Q: What does DFT-PBEsol give for Nb4Mn3Fe (Pmmm) (biaxially strained by -0.8% in the (010) plane)?
A: The net magnetization is 0.08 μ_B/atom.